{"formula": "Mg₈SSe₇", "sg": "P3m1", "case": "-4.5% (0001) biaxial strain, out-of-plane dimension fixed", "xc": "vdW-DF-C09", "calculated energy gap [eV]": 3.06}
{"formula": "Ti2MoAl", "sg": "P4/mmm", "xc": "mBEEF", "calculated energy gap [eV]": 0.00}
{"formula": "GeNi₂", "sg": "P6₃/mmc", "xc": "HSE06", "calculated energy gap [eV]": 0.00}
{"formula": "HfZrSn2S4Se4", "sg": "C2/m", "xc": "HSE06", "calculated energy gap [eV]": 0.77}